{"formula": "Ba2CuNiO4", "sg": "#12", "xc": "HSE06 hybrid DFT", "shortest Cu nearest-neighbour distance [Å]": 1.953, "maximum first-shell Cu–neighbour separation r_max [Å]": 1.953}